Simulation summary

Within r²SCAN, Li2Tl2SiO4 [P21] is found to have a theoretical electronic band gap of 2.01 eV.

LiBaInAs2 [Cmc21] was studied in HSE06, where its E$_{form}$ equals -0.87 eV/atom.

Within r²SCAN, Ge$_{2}$SiTe$_{3}$ [P3m1, no. 156] is found to have a mean atomic volume of 27.1 Å³ per atom.

Within PBEsol, Tc$_{3}$Zr [Fm$\bar{3}$m, no. 225] is found to have a net spin moment of 0.00 Bohr magnetons per atom.

GaEr$_{3}$S$_{6}$ [Cmc2$_{1}$, no. 36] was studied in r²SCAN, where its static dielectric constant ε$_{0}$ equals 12.8.

Within PET-OMat, Reuss's bound at 300 K (on a structure that the potential relaxed and DFT didn't), TaDyN$_{2}$ [P6$_{3}$/mmc, no. 194] is found to have a MLIP-predicted bulk modulus (Reuss average) at 300 K of 230 GPa.

Au$_{3}$AgRb$_{4}$ [Im$\bar{3}$m, no. 229] was studied in r²SCAN+rVV10, where its theoretical electronic band gap equals 0.00 eV.

Within r²SCAN, CuMg$_{2}$Sr$_{2}$P$_{3}$ [P6$_{3}$/mmc, no. 194] is found to have an electron band mass of 0.51 m_0.